First-principles data

* YHfB<sub>4</sub> [#191]: r2SCAN calculated band gap with spin-orbit coupling 0.00 eV
* NbNiTe<sub>5</sub> [#63]: HSE06 calculated band gap with spin-orbit coupling 0.00 eV